{"formula": "ion-pair production in the gas phase (e + InH3(C2H4) → InH2(C2H4)⁺ + H⁻ + e)", "xc": "PBE0-D3(BJ)//ωB97X-D3(BJ)", "remark": "not checked against measurements", "thermochemical threshold energy at 0 K [eV]": 8.41}
{"formula": "EI fragmentation SBr + e⁻ → Br⁺ + S + 2e⁻ in the gas phase", "xc": "B2GP-PLYP-D3(BJ)//ωB97X-D3(BJ)", "remark": "not checked against measurements", "thermochemical threshold energy at 0 K [eV]": 14.07}
{"formula": "the gas-phase dissociative electron attachment e⁻ + CFBr3 → CFBr2⁻ + Br", "xc": "CCSD(T)//ωB97X-D3(BJ)", "remark": "not checked against measurements", "thermochemical threshold energy at 0 K [eV]": 0.12}
{"formula": "gas-phase dissociative ionization e⁻ + Mo(CO)2(CNMe) → Mo(CO)2⁺ + CNMe + 2 e⁻", "case": "CNMe: methyl isocyanide", "xc": "PBE0-D3(BJ)//ωB97X-D3(BJ)", "remark": "not checked against measurements", "thermochemical threshold energy at 0 K [eV]": 9.70}
{"formula": "dissociative electron attachment to gas-phase SnH(NH2)3 producing SnH(NH2)2⁻ and NH2", "xc": "r²SCAN-D4//ωB97X-D3(BJ)", "remark": "not checked against measurements", "thermochemical threshold energy at 0 K [eV]": 1.12}
{"formula": "gas-phase dissociative electron attachment e⁻ + C6H5F → C6H4F (SMILES Fc1[c]cccc1) + H⁻", "case": "parent molecule: fluorobenzene", "xc": "r²SCAN-D4//ωB97X-D3(BJ)", "remark": "not checked against measurements", "thermochemical threshold energy at 0 K [eV]": 4.00}
{"formula": "gas-phase ion-pair formation e⁻ + GeH(OMe)2 → GeH(OMe)⁻ + OCH3⁺ (rearranged) + e⁻", "xc": "ωB97M-V//ωB97X-D3(BJ)", "remark": "not checked against measurements", "thermochemical threshold energy at 0 K [eV]": 8.63}
{"formula": "gas-phase dissociative ionization e⁻ + Si(NMe2)2(OiPr) → Si(NMe2)2⁺ + OiPr + 2 e⁻", "xc": "PBE0-D3(BJ)//ωB97X-D3(BJ)", "remark": "not checked against measurements", "thermochemical threshold energy at 0 K [eV]": 10.30}
{"formula": "the gas-phase dissociative ionization e⁻ + Hf(O)H → HfO + H⁺ + 2 e⁻", "xc": "CCSD(T)//ωB97X-D3(BJ)", "remark": "not checked against measurements", "thermochemical threshold energy at 0 K [eV]": 15.69}
{"formula": "the gas-phase ion-pair formation e⁻ + Si(OH)3 → Si(OH)2⁺ + OH⁻ + e⁻", "xc": "CCSD(T)//ωB97X-D3(BJ)", "remark": "not checked against measurements", "thermochemical threshold energy at 0 K [eV]": 10.75}
{"formula": "the gas-phase dissociative electron attachment e⁻ + Co(CO)(NO) → Co(CO) + NO⁻", "xc": "ωB97M-V//ωB97X-D3(BJ)", "remark": "not checked against measurements; spin-contaminated", "thermochemical threshold energy at 0 K [eV]": 1.78}
{"formula": "the gas-phase dissociative electron attachment e⁻ + SnMe3(CH2Ph) → SnMe2(CH2Ph)⁻ + CH3", "xc": "r²SCAN-D4//ωB97X-D3(BJ)", "remark": "not checked against measurements", "thermochemical threshold energy at 0 K [eV]": 0.79}
{"formula": "the gas-phase dissociative ionization e⁻ + Ru(C6H6)(chd) → Ru(C6H6)⁺ + chd + 2 e⁻", "case": "chd: 1,3-cyclohexadiene", "xc": "ωB97M-V//ωB97X-D3(BJ)", "remark": "not checked against measurements", "thermochemical threshold energy at 0 K [eV]": 9.53}
{"formula": "the gas-phase dissociative ionization e⁻ + RuMeCl3 → RuCl3 + CH3⁺ + 2 e⁻", "xc": "ωB97M-V//ωB97X-D3(BJ)", "remark": "not checked against measurements; a ground state's spin is unsure", "thermochemical threshold energy at 0 K [eV]": 11.78}
{"formula": "gas-phase dissociative ionization e⁻ + AlCpMe2 → AlCpMe + CH3⁺ + 2 e⁻", "xc": "r²SCAN-D4//ωB97X-D3(BJ)", "remark": "not checked against measurements", "thermochemical threshold energy at 0 K [eV]": 13.17}
{"formula": "the gas-phase dissociative electron attachment e⁻ + MoO2Cl(OH) → MoOCl(OH)⁻ + O", "xc": "ωB97M-V//ωB97X-D3(BJ)", "remark": "not checked against measurements; unsure, as CCSD(T) disagrees", "thermochemical threshold energy at 0 K [eV]": 4.29}
{"formula": "the gas-phase dissociative electron attachment e⁻ + SbPhCl2 → SbPhCl⁻ + Cl", "xc": "PBE0-D3(BJ)//ωB97X-D3(BJ)", "remark": "not checked against measurements", "thermochemical threshold energy at 0 K [eV]": 1.71}
{"formula": "gas-phase ion-pair formation e⁻ + SnMeCl2 → SnMeCl⁺ + Cl⁻ + e⁻", "xc": "B2GP-PLYP-D3(BJ)//ωB97X-D3(BJ)", "remark": "not checked against measurements", "thermochemical threshold energy at 0 K [eV]": 7.45}
{"formula": "gas-phase dissociative ionization e⁻ + Hf(NH2)(NMe2)2 → Hf(NH2)(NMe2)⁺ + NMe2 + 2 e⁻", "xc": "r²SCAN-D4//ωB97X-D3(BJ)", "remark": "not checked against measurements", "thermochemical threshold energy at 0 K [eV]": 9.69}
{"formula": "the gas-phase dissociative electron attachment e⁻ + La(iPr-fmd) → La + iPr-fmd⁻", "case": "iPr-fmd: N,N'-diisopropylformamidinato", "xc": "ωB97M-V//ωB97X-D3(BJ)", "remark": "not checked against measurements; a ground state's spin is unsure; an atom's spin-orbit lowering may be too small", "thermochemical threshold energy at 0 K [eV]": 2.54}
{"formula": "the gas-phase dissociative electron attachment e⁻ + AsOBr2 → AsBr2 + O⁻", "xc": "ωB97M-V//ωB97X-D3(BJ)", "remark": "not checked against measurements", "thermochemical threshold energy at 0 K [eV]": 1.79}
{"formula": "gas-phase dissociative ionization e⁻ + BH(OtBu) → BH⁺ + OtBu + 2 e⁻", "xc": "B2GP-PLYP-D3(BJ)//ωB97X-D3(BJ)", "remark": "not checked against measurements", "thermochemical threshold energy at 0 K [eV]": 14.81}
{"formula": "the gas-phase ion-pair formation e⁻ + LaCl2 → LaCl⁺ + Cl⁻ + e⁻", "xc": "B2GP-PLYP-D3(BJ)//ωB97X-D3(BJ)", "remark": "not checked against measurements", "thermochemical threshold energy at 0 K [eV]": 7.44}
{"formula": "the gas-phase dissociative ionization e⁻ + SiH2(C2H4) → SiH2⁺ + C2H4 + 2 e⁻", "xc": "ωB97M-V//ωB97X-D3(BJ)", "remark": "not checked against measurements", "thermochemical threshold energy at 0 K [eV]": 10.93}